Simulation summary

PET-OMat-S (machine-learned potential) run on Sc4CSe2S (space group I-4m2) (remark: doubtful: the cell and its end members may not have kept one structure) finished: mixing energy relative to Sc₄CS₃ and Sc₄CSe₃ in the I4/mmm structure = 8.515 meV atom⁻¹